First-principles data

At the rev-vdW-DF2 level, TiIrGe (P-62c) shows a density of electronic states g(E) within roughly 0.4 eV on either side of the Fermi level of 0.454 states/eV per atom.
According to optB88-vdW, a neutral missing Hf atom (V_Hf) (site 2 of 4) in Hf4SSe6Te (P3m1) (36-atom cell) has a density of electronic states g(E) within roughly 0.4 eV on either side of the Fermi level of 0.265 states/eV per atom.